Calculated properties

With HSE06, we obtain for NaK2I2Br [Immm] a calculated minimum direct band gap of 4.982 eV.
With GGA-PBEsol, we obtain for BiTl2YS4 [P2/m] a cell volume per atom of 26 A^3/atom.
Calculations on GaNb2Hf2 [I4/mmm] with GGA-PBEsol yield a B_0 of 142 GPa.
With HSE06, we obtain for ZnV3 [P4/mmm] a ΔE_f of 0.0 eV per atom.
Calculations on NiPdZn2As2 [P-4m2] with r²SCAN (remark: doubtful: the cell and its end members may not have kept one structure) yield a NiZnAs–PdZnAs mixing energy (F-43m endmembers as reference) of -9.507 meV per atom.
Calculations on Pd4Sc3Y [P4/mmm] with r²SCAN yield a calculated band gap E_g of 0.0 eV.
With EV93, we obtain for Hf2ZrS3Se3 [P3m1] an electron effective mass m* of 0.64 m0.
With GGA-PBEsol, we obtain for InGaAl4P6 [P3m1] (remark: without LO-TO splitting) a top zone-centre optical mode of 460 1/cm.
Calculations on Au2NiSc3 [P4/mmm] (lattice parameters set to Sc3NiZn2 values) with r2SCAN+rVV10 yield an electronic density of states near the Fermi level (within about 0.2 eV) of 0.653 states/eV per atom.
With HSEsol, we obtain for AlB4N5 [Imm2] a calculated band gap E_g of 4.6 eV.
With EAM (force field), we obtain for B2 FeCo [Pm-3m] (under biaxial strain of -1% in the (111) plane) a lowest Γ-point phonon frequency excluding acoustic modes (imaginary reported as negative) of 282.8 1/cm.
With vdW-DF-cx, we obtain for PbTlTeI [R3m] a cell volume per atom of 37 A^3/atom.
Calculations on Mn3Al [Fm-3m] with GGA-PBEsol (remark: not the ground state; without LO-TO splitting) yield a top zone-centre optical mode of 403 1/cm.
With HSE06, we obtain for In4N2PAs [Cm] a calculated band gap E_g of 0.0 eV.
With SOGGA, we obtain for Al4NP3 [Cm] a calculated band gap E_g of 0.4 eV.
With rev-vdW-DF2, we obtain for InBNAs [Amm2] an electron effective mass m* of 0.19 m0.
With HSE12s, we obtain for LaCuP [I41md] a cell volume per atom of 20 A^3/atom.
Calculations on TiS2 [P42/mnm] (under an applied pressure of 4 GPa) with HSE06 yield a lowest Γ-point phonon frequency excluding acoustic modes (imaginary reported as negative) of 17.75 1/cm.
With GGA-PBEsol, we obtain for SrNb2O6 [Pbam] an orientationally averaged electronic relative permittivity ε_r,∞ of 5.213 and a zero-frequency electronic refractive index (directional average) of 2.283.
With BLYP, we obtain for Ir3V [P63/mmc] (remark: doubtful: it includes the strain energy of another functional's geometry) a ΔE_f of -0.4 eV per atom.
Calculations on AlFrTe2 [P63/mmc] with mBEEF yield a hole effective mass (harmonic mean over directions) of 0.537 m0.
With GGA-PBEsol, we obtain for LiNbO3-type TaLiO3 (+1.5% uniaxial deformation along [0001]) a lowest Γ-point phonon frequency excluding acoustic modes (imaginary reported as negative) of 139.2 1/cm, a mean phonon thermal conductivity κ_ph at a temperature of 300 K of 5.832 W/(m·K), a κ_lat ⊥ c at room temperature of 5.090 W/(m·K) and a lattice thermal conductivity (κ_xx + κ_yy + κ_zz)/3 at room temperature with one isotope per element of 5.842 W/(m·K). In experiments on unstrained TaLiO3 (R3c), the thermal conductivity is 4.2 W/(m K) (single crystal). In experiments on unstrained TaLiO3 (trigonal, R3c), the thermal conductivity is 4.4 W/(m K).
With GGA-PBEsol, we obtain for RbCsSbF5 [Amm2] (under biaxial strain of -0.8% in the (100) plane) a cell volume per atom of 20 A^3/atom.
Calculations on SnHf2S6 [P-3m1] with rVV10 yield a calculated band gap E_g of 0.9 eV.
Calculations on Ti2N2Se [P-3m1] with GGA-PBEsol yield an electronic density of states near the Fermi level (within about 0.2 eV) of 0.168 states/eV per atom.
With PET-MAD-S 1.6+D3(BJ) (machine-learned potential), we obtain for chalcopyrite ZnSiP2 a mean phonon thermal conductivity κ_ph at a temperature of 300 K of 28.13 W/(m·K), a κ_lat ⊥ c at room temperature of 27.41 W/(m·K), a c-axis lattice thermal conductivity at room temperature of 29.56 W/(m·K) and a lattice thermal conductivity (κ_xx + κ_yy + κ_zz)/3 at room temperature with one isotope per element of 29.28 W/(m·K).
With TPSSh, we obtain for CuZn2As2O8 [P-1] a calculated band gap E_g of 2.5 eV.
Calculations on Cd4Mg2SeSTe4 [Cm] with MS-PBEl yield a hole effective mass (harmonic mean over directions) of 0.263 m0 and a MgCd2STe2–MgCd2SeTe2 mixing energy (P3m1 endmembers as reference) of -0.793 meV per atom.
With GGA-PBEsol, we obtain for Al2GaSb3 [Imm2] a cell volume per atom of 29 A^3/atom.
With GGA-PBEsol, we obtain for AlAu2Ta [P63/mmc] a ΔE_f of 0.0 eV per atom.
Calculations on AgPtPdS3 [C2/m] with GGA-PBEsol yield a calculated band gap E_g of 0.1 eV.
Calculations on Y2ZrN3 [P-3m1] (at 4 GPa) with PBEsol+SOC yield an electronic density of states near the Fermi level (within about 0.2 eV) of 0.190 states/eV per atom.